First-principles data

Calculations on the reaction Cu(acac)2 → Cu(acac)* + acac* (dissociative adsorption) on unpassivated Mo(110) surface (1.12 nm² slab cell) with r2SCAN+rVV10 (remark: crowded by its periodic images; the saddle covers only a later part of the step; the saddle may be that of another motion) yield a Bader charge on the reacting Mo atom in the transition state of 0.40 e and a Bader charge on the reacting Cu atom in the transition state of 0.56 e.